Simulation summary

Crystal  Space group  Case  Theory  Calculated band gap [eV]
cubic Pt₃Si  Pm3̄m  -  HSE06  0.00
orthorhombic Mn₂FePb₃  Cmmm  -  HSE06  0.00
Ca2Co2Cu  Immm  spins up-up-down  HSE06  0.00
BaFePtP2  F222  -  HSE12  0.00